Task: estimate the LAK on r2SCAN geometries result for Si$_3$Ge in the P-4m2 structure with 0.521% substitution of Si by Te (1.9×10²⁰ cm⁻³) (chemically ordered alloy, supercell of neutral dopants, mm2 dopant site with 2 Si and 2 Ge nearest neighbors, lattice constants from undoped r2SCAN, SOC not included) (remark: the same calculation in HSE06 missed its lab check; another form is close in energy, and other methods may prefer it; the sampled k-points may miss some valleys).
Answer: optical effective mass for the same electron doping modelled by a uniform neutralising background instead of dopants 0.444 m_0 and bare plasma frequency ω$_p$ of the dopant-free host with equally many electrons in jellium 0.765 eV

Q: What does r2SCAN-D4//ωB97X-D3(BJ) give for the protolytic ligand substitution of AlH(CH$_3$)$_2$(g) with CH$_3$CH(CH$_3$)OH(g) that produces Al(CH$_3$CH(CH$_3$)O)(CH$_3$)$_2$(g) and releases H$_2$(g)?
A: The heat of reaction ΔH at 298 K is -140.2 kJ/mol.